First-principles data

When Mn2S3 (R-3c) (at 4.5 GPa) is calculated with PBEsol, the net magnetic moment is 0.00 μB per atom.